DFT results

* 2H-MoS2 (P63/mmc), Bi on S's site: HSE06 hybrid DFT d_NN(Bi–Mo) at q = 0 2.81 angstrom, displacement of Bi from the lattice site in charge state 0 0.50 angstrom, d_NN(Bi–Mo) at q = -1 2.77 angstrom, displacement of Bi from the lattice site in charge state -1 0.40 angstrom
* Bi on Te's site in free-standing monolayer 2H-MoTe2: HSE06 hybrid DFT (remark: such sites, shapes and spins missed their lab check) minimum Bi–Mo distance for defect charge -1 2.84 angstrom, Q_B(Bi) at q = -1 0.00 e